DFT results

With DD-r2SCANH with spin-orbit coupling, we obtain for TaK3SeS3 [R3c, rhombohedral] an excess of the least direct gap over the band gap by DD-r2SCANH of 0.00 eV.

With r2SCAN's bands fitted to HSE06's (with spin-orbit coupling), we obtain for Bi2Al2NaKSb6 [Pmn2_1, orthorhombic] (temperature: 600, bands: hse06, carriers: electrons, doping: 19) a band gap of the bands used, in HSE06 with spin-orbit coupling of 0.43 eV.

Calculations on a Ni3Ge(2 0 1) slab [Pmmn, orthorhombic] (nonmagnetic calculation) with r2SCAN meta-GGA yield a work function of 4.84 eV.

With r2SCAN meta-GGA, we obtain for NdB2C [P4_2/mbc, tetragonal] a plasma energy in r2SCAN of 2.47 eV, a phonon-limited resistivity at 77 K by Ziman's formula in r2SCAN of 5.15 μΩ cm, a Drude lifetime of the electrons at 300 K in r2SCAN of 13.3 fs, a rise of the phonon-limited resistivity with temperature at 300 K of 0.481 % per K, a ratio of the highest to the lowest resistivity by direction in r2SCAN of 2.66 and a phonon-limited resistivity at 300 K along the best direction in r2SCAN of 35.16 μΩ cm.

With r2SCAN meta-GGA, we obtain for GaNi4Hf4Ge2Sb [I-42m, tetragonal] a formation energy of -0.75 eV per atom.

Calculations on Pd5ZrSi [P4/mmm, tetragonal] with r2SCAN meta-GGA yield a spin polarisation of the current, negative for the minority spin of 0.00 %, a lowest plasma frequency of any direction of 2.76 eV, a highest plasma frequency of any direction of 3.01 eV, a resistivity times mean free path of 33.7 10⁻¹⁶ Ω m², a resistivity times mean free path, along the best axis of 32.2 10⁻¹⁶ Ω m² and a resistivity times mean free path, along the worst axis of 37.0 10⁻¹⁶ Ω m².

With r2SCAN meta-GGA, we obtain for TlAsS2 [P-1, triclinic] a net magnetic moment of 0.00 μB per atom.

With HSE06 hybrid DFT, we obtain for Na3InAs2 [Ibam] a calculated band gap of 1.05 eV.